First-principles data

When C14H16N2S (space group P-1) is calculated with r²SCAN+rVV10 shifted to the HSE06 gap, the 589 nm refractive index for polarization 60° off the c-axis is 1.71, the refractive index at 589 nm for light polarized at 22° to a is 1.77 and the principal refractive index at 589 nm (29° from b) is 1.92.